First-principles data

crystal; system; method; remark; quadrupole coupling C_Q of ¹⁷O [MHz]
low-density amorphous InGaZnO₄ (4.75 g/cm³); "O atom (bonded to 2 In and 1 Zn; 3.08 Å from the defect) at an O vacancy holding one H (charge +1; as H on metal; the missing O was bonded to 2 In and 1 Ga; nearest metals Ga at 1.7 Å, In at 2.0 Å, In at 2.4 Å, Ga at 3.3 Å and Zn at 3.8 Å)"; HSE06 on r2SCAN geometries; "such values missed their lab check; a learned potential made the glass"; 5.60